DFT results

amorphous InGaZnO4 with a low mass density of 4.75 g cm⁻³, Zn atom (neighbours O at 1.85, 1.96 and 2.03 Å; H at 1.71 Å; nearest metal Zn at 2.50 Å; 1.71 Å from the defect) at an O vacancy holding two H (charge 0; as two H on metals; the missing O was bonded to 1 In and 3 Zn; nearest metals Zn at 1.9 Å, In at 2.0 Å, Zn at 2.1 Å, Zn at 2.9 Å and Zn at 3.1 Å)
functional: r2SCAN ΔSCF
remark: not checked against measurements; a learned potential made the glass
core-electron binding energy shift ΔCEBE of Zn 2p from the Zn mean in the defect-free film: -0.50 eV

OSiMe3/OH-terminated a-SiO2 (2.1 and 2.1 groups/nm², respectively), band of the antisymmetric Si-O stretch of O bonded to two Si (the 2nd highest in wavenumber of 3 such; one mode per cell), cell area 1.5 nm²
functional: r2SCAN+rVV10
remark: not checked against measurements; one small patch, and a learned potential made the glass
out-of-plane IR intensity per cell: 200 km/mol